Computed values

formula & space group & theory & result \\
\hline
SrLuCuSeS$_{2}$ & Cmcm, no. 63 & r2SCAN meta-GGA & quadrupole coupling size (Lu) 427 MHz; highest NQR line (Lu) 83.7 MHz; field gradient Vzz (Cu) 2.25 ×10²¹ V/m²; field gradient's asymmetry (Cu) 0.62; quadrupole coupling size (Cu) 11.9 MHz; highest NQR line (Cu) 6.35 MHz \\
ThNiAs & I41md & r2SCAN meta-GGA & quadrupole coupling size (Ni) 13.2 MHz; highest NQR line (Ni) 6.61 MHz; field gradient Vzz (As) -3.67 ×10²¹ V/m²; field gradient's asymmetry (As) 0.33; quadrupole coupling size (As) 27.6 MHz; highest NQR line (As) 14.0 MHz \\